Simulation summary

PBEsol predicts that ScNbC2 in R-3m has a ratio of the highest to the lowest resistivity by direction of 1.01, a phonon-limited resistivity at 300 K along the best direction of 20.30 μΩ cm and a resistivity at 300 K of a square wire 8 nm wide of 53.6 μΩ cm.

PBEsol predicts that Re$_{3}$Ni in P6$_{3}$/mmc has a ratio of the highest to the lowest resistivity by direction of 1.26, a phonon-limited resistivity at 300 K along the best direction of 7.71 μΩ cm and a resistivity at 300 K of a square wire 8 nm wide of 15.1 μΩ cm.